Calculated properties

According to DFT (r2SCAN), lanthanum diffusing interstitially in rock-salt magnesium monoxide (+3 charge state) (remark: The forms with the most distant displaced atom had only the larger supercell's lighter search, so a lower path is likelier than usual; Form A was met only in that search, so a lower form is likelier than usual too; In r2SCAN a form with the displaced Mg atom 7.5 Å from the guest lies within 0.3 eV of form A, so the defect may break up before it travels) has a 3D migration barrier of 3.81 eV.
At the r2SCAN+rVV10 level, ZnIn2Te2S2 (P1) shows a u_rms(Te) along a at 298 K of 0.121 Å, an rms displacement of Te along the b axis at 298 K of 0.110 Å, a r.m.s. amplitude of thermal vibration of Te along the c-axis at T = 298 K of 0.112 Å, a u_rms(S) along a at 298 K of 0.115 Å, an rms displacement of S along the b axis at 298 K of 0.118 Å and a r.m.s. amplitude of thermal vibration of S along the c-axis at T = 298 K of 0.111 Å.
According to DFT (r2SCAN), Rh2ScSn (Fm-3m, cubic) has a universal elastic anisotropy (AU) of 1.1.
According to DFT (r2SCAN), Ga2SnSr6 (Immm, orthorhombic) has an ωp of 1.78 eV, a root mean square (RMS) electron velocity on the Fermi surface of 2.75 ×10⁵ m/s, a bulk resistivity × electron mean free path of 54.7 ×10⁻¹⁶ Ω m², a minimum plasma energy ħω_p of 0.84 eV, a maximum plasma energy ħω_p of 2.62 eV and a product of bulk resistivity and mean free path (ρ0λ) along the optimal axis of 37.9 ×10⁻¹⁶ Ω m².
According to r2SCAN with HSE06 band edges, an As_Ge center in GeNb2O6 (Cc, monoclinic) (remark: further charges may be stable) has a transition level ε(+/0) measured down from the CBM of 0.30 eV.
According to DFT (r2SCAN), a chemically disordered alloy of Lu2Ru1.5Ti0.5O7 (Fd-3m, cubic) has a mixing energy of 6.8 meV atom⁻¹, a ΔH_mix/[x(1 − x)] of 0.199 eV per shared site, a total spin moment per atom of 0.00 μB/atom and an excess volume relative to Vegard's law of 0.0 %.
At the hybrid DFT (HSE06) level, a Cd_Si center in N57.14Si42.86 glass (mean across sites) (remark: this method missed its lab check in oxides; a learned potential made the glass) shows a vertical trap level above the valence band edge for q = -1 → -2 of 1.90 eV and an unrelaxed charge transition level, energy below E_CBM, -1 → -2 in the -1 geometry of 2.26 eV.
At the r2SCAN with spin–orbit coupling level, Co5Si (P4/mmm, tetragonal) shows an anisotropy constant K of 0.53 MJ/m³, a MAE of 0.042 meV per magnetic atom, an anisotropy field of 0.95 T, a magnetic hardness parameter √(K/(μ₀M_s²)) of 0.59 and an upper limit of the energy product of 385 kJ/m³.
At the DFT (r2SCAN) level, Au2Bi3Pd4 (C2/m, monoclinic) shows a zz component of the Au electric-field-gradient tensor in its principal axis system of 12.3 ×10²¹ V/m², an EFG asymmetry parameter η at the Au site of 0.68, a modulus of the gold nuclear quadrupole coupling e²Qq/h of 163 MHz and a position of the highest-frequency peak in the gold NQR spectrum of 87.6 MHz.
At the DFT (PBEsol) level, EuPb (P4/mmm, tetragonal) shows an electrical resistivity along the a axis at room temperature of 25 μΩ cm and a resistivity parallel to c at room temperature of 160 μΩ cm.
At the r2SCAN with spin–orbit coupling level, p-type carriers in lautite (AsCuS) (Pnma, orthorhombic) (remark: The undoped crystal's own electrons and holes change the coefficient by 10 μV/K or more up to 10¹⁹ per cm³ at 300 K, up to 10²⁰ at 600 K and up to 10²⁰ at 900 K, and the second set's often at heavier doping and lower temperature too. Those values, of which some even have their sign reversed, hang on the overlap, and on giving electrons and holes the same relaxation time. r2SCAN can close a real gap. HSE06 gives these bands a gap of 0.57 eV) shows a peak relaxation-time-normalized power factor at room temperature of 6.5 ×10¹⁰ W/(m K² s).
At the DFT (r2SCAN) level, YPt2ZnGa2 (P-3m1) shows a zz component of the Pt electric-field-gradient tensor in its principal axis system of 16.1 ×10²¹ V/m² and an EFG asymmetry parameter η at the Pt site of 0.00.
According to r2SCAN+rVV10, Rb3Se8UY3 (R-3m, rhombohedral) has a saturation magnetic polarisation Js of 0.048 T.
According to DFT (r2SCAN), the 193Ir Mössbauer spectrum of IrNi2Zn (Cmmm, orthorhombic) has an Ir Mössbauer ΔEQ of 0.27 mm/s, a zz component of the Ir electric-field-gradient tensor in its principal axis system of 1.63 ×10²¹ V/m² and an EFG asymmetry parameter η at the Ir site of 0.67.
At the DFT (r2SCAN) level, the 197Au Mössbauer spectrum of AuBa2Ga3Sn4 (P-4m2, tetragonal) shows an Au Mössbauer ΔEQ of -0.70 mm/s, a zz component of the Au electric-field-gradient tensor in its principal axis system of -6.62 ×10²¹ V/m² and an EFG asymmetry parameter η at the Au site of 0.00.
According to DFT (r2SCAN), AuNPdSr2 (P4/mmm, tetragonal) has a zz component of the Au electric-field-gradient tensor in its principal axis system of -8.05 ×10²¹ V/m² and an EFG asymmetry parameter η at the Au site of 0.00.
According to HSE06 with spin–orbit coupling, p-type carriers in Ba3N2Sb2Sr3 (P63/mmc, hexagonal) has a Seebeck coefficient α for a doping density of 1e+21/cm³ at room temperature of 29 uV/K.
At the DFT (r2SCAN) level, Co2GaSc (P4/mmm, tetragonal) (remark: The state that began with all its spins parallel has moments of quite other sizes, and lies 42 meV per spin above this order in r2SCAN, which is far less than in the model. So its spins don't follow the model, and none of these values can be relied on) shows a Curie–Weiss temperature of -38 K and a lowest spin-wave speed c_min of 140 km/s.
At the r2SCAN with spin–orbit coupling level, S3Sb3Se (P-1, triclinic) (remark: The undoped crystal's own electrons and holes change the coefficient by 10 μV/K or more up to 10²¹ per cm³ at 300 K, up to 10²¹ at 600 K and up to 10²¹ at 900 K, and the second set's often at heavier doping and lower temperature too. Those values, of which some even have their sign reversed, hang on the overlap, and on giving electrons and holes the same relaxation time. r2SCAN can close a real gap. HSE06 gives these bands no gap) shows an undoped Seebeck coefficient α at room temperature (scattering rate ∝ DOS) of -1 uV/K.
According to r2SCAN with spin–orbit coupling, BaIrO6Pd (P312, trigonal) has a local orbital moment on Pd for spin quantisation along the c axis of 0.008 μB, a local orbital moment on Ir for spin quantisation along the c axis of -0.035 μB, a local orbital moment on O for spin quantisation along the c axis of 0.017 μB, an orbital magnetic moment of iridium with spins along [1 −1 0] of -0.003 μB and an orbital magnetic moment of oxygen with spins along [1 −1 0] of 0.012 μB.
At the DFT (r2SCAN) level, Ga4Sn3Sr11 (Fm-3m, cubic) shows an average Bader volume per Sr atom of 26.3 Å³, an average Bader volume per Ga atom of 38.7 Å³ and an average Bader volume per Sn atom of 64.6 Å³.
At the DFT (r2SCAN) level, Ac2CaIrO6 (P21/c, monoclinic) shows a zz component of the Ir electric-field-gradient tensor in its principal axis system of -31.6 ×10²¹ V/m², an EFG asymmetry parameter η at the Ir site of 0.73, a modulus of the iridium nuclear quadrupole coupling e²Qq/h of 623 MHz and a position of the highest-frequency peak in the iridium NQR spectrum of 338 MHz.
At the DFT (r2SCAN) level, IrRu3V (P21/m, monoclinic) shows a modulus of the iridium nuclear quadrupole coupling e²Qq/h of 84.7 MHz and a position of the highest-frequency peak in the iridium NQR spectrum of 44.6 MHz.
At the HSE06 with spin–orbit coupling level, Ba2CaBi2 (Cmc21) shows an intrinsic Seebeck coefficient along the a axis at 600 K of -476 uV/K, an intrinsic Seebeck coefficient along the a axis at 900 K of -344 uV/K, a Seebeck coefficient along b at zero doping and T = 600 K of -554 uV/K, a Seebeck coefficient along b at zero doping and T = 900 K of -356 uV/K, an intrinsic c-axis thermopower at 600 K of -48 uV/K and an intrinsic c-axis thermopower at 900 K of -180 uV/K.